DFT results

| compound | system | functional | remark | barrier along the proposed path, relative to the gas-phase reactant [eV] | shift in the gas-referenced energy maximum of the proposed path relative to the clean surface [eV] |
|---|---|---|---|---|---|
| decomposition of Ni(PF3)4* to Ni(PF3)3* + PF3* on C2H5-covered Al/Ni-terminated NiAl(110) at 4.9 C2H5/nm² | supercell area of 1.64 nm² | RPBE//rev-vdW-DF2 | no saddle was found on the path | 1.80 | 0.14 |